Simulation summary

## Ni3CuGeSi3 [No. 6]
r²SCAN+rVV10 results
shear modulus: 66 GPa
tensile modulus: 173 GPa

## Fe2Ru3RhSn2 [No. 224]
DFT-r2SCAN results
shear modulus: 99 GPa
tensile modulus: 259 GPa

## O1-CoO2 [No. 164]
r²SCAN+U results
shear modulus: 34 GPa
tensile modulus: 86 GPa

## KCN [No. 76]
DFT-r2SCAN results
shear modulus: 5 GPa
tensile modulus: 14 GPa

## LaNiSb [No. 216]
DFT-r2SCAN results
shear modulus: 37 GPa
tensile modulus: 96 GPa

## NiAl3O6 [No. 1]
DFT-r2SCAN results
shear modulus: 133.5 GPa
tensile modulus: 339 GPa

## Li3TiN2 [Ia-3]
DFT-r2SCAN results
shear modulus: 72 GPa
tensile modulus: 178 GPa

## 1T-VS2 [No. 164]
r²SCAN+D4 results
shear modulus: 30 GPa
tensile modulus: 72 GPa

## α-CrF4
r²SCAN+U+rVV10 results
shear modulus: 27 GPa
tensile modulus: 64 GPa

## Na2Sn3S4 [No. 166]
r²SCAN+rVV10 results
shear modulus: 20 GPa
tensile modulus: 53 GPa

## NaCaMgAlSi4O12 [No. 5]
DFT-r2SCAN results
shear modulus: 81 GPa
tensile modulus: 201 GPa

## RbLiMnTe2 [No. 119]
r²SCAN+rVV10 results
shear modulus: 13 GPa
tensile modulus: 34 GPa

## BaMnO2 [No. 74]
DFT-r2SCAN results
shear modulus: 58 GPa
tensile modulus: 141 GPa

## CaCr2Se4 [Fd-3m]
r²SCAN+rVV10 results
shear modulus: 11 GPa
tensile modulus: 30 GPa

## CuGaCrO4 [C2/c]
r²SCAN+U results
shear modulus: 79 GPa
tensile modulus: 208 GPa

## In3CrO6 [No. 148]
r²SCAN+U results
shear modulus: 72 GPa
tensile modulus: 191 GPa

## WFeSi [Ama2]
DFT-r2SCAN results
shear modulus: 154 GPa
tensile modulus: 390 GPa

## wurtzite Ge0.5Si0.5 [No. 186]
r²SCAN+rVV10 results
shear modulus: 64 GPa
tensile modulus: 153 GPa

## MgVO2 [No. 141]
r²SCAN+U results
shear modulus: 118 GPa
tensile modulus: 290 GPa

## In3MoO6 [No. 146]
r²SCAN+U results
shear modulus: 68 GPa
tensile modulus: 181 GPa

## Ruddlesden–Popper Sr2FeO3F
r²SCAN+U results
shear modulus: 51 GPa
tensile modulus: 133 GPa

## CsCuNi3O8 [No. 194]
r²SCAN+U results
shear modulus: 28 GPa
tensile modulus: 72 GPa

## Ni9Se2S4 [No. 150]
DFT-r2SCAN results
shear modulus: 59 GPa
tensile modulus: 153 GPa

## NbMoC [No. 43]
DFT-r2SCAN results
shear modulus: 142 GPa
tensile modulus: 364 GPa

## ordered MnGa0.5Al0.5 [No. 139]
DFT-r2SCAN results
shear modulus: 76 GPa
tensile modulus: 183 GPa

## ZrV10O16 [No. 21]
r²SCAN+U results
shear modulus: 54 GPa
tensile modulus: 145 GPa

## CaIn2 [No. 227]
DFT-r2SCAN results
shear modulus: 21 GPa
tensile modulus: 55 GPa

## Fe6CoIrPt [No. 164]
DFT-r2SCAN results
shear modulus: 90 GPa
tensile modulus: 235 GPa

## SnSe2 [No. 205]
r²SCAN+rVV10 results
shear modulus: 2 GPa
tensile modulus: 6 GPa

## TiNbMn2Ge2 [No. 189]
DFT-r2SCAN results
shear modulus: 81 GPa
tensile modulus: 201 GPa

## MoB2O6 [No. 5]
DFT-r2SCAN results
shear modulus: 41 GPa
tensile modulus: 100 GPa

## Ca3AlAs3 [No. 64]
DFT-r2SCAN results
shear modulus: 27 GPa
tensile modulus: 69 GPa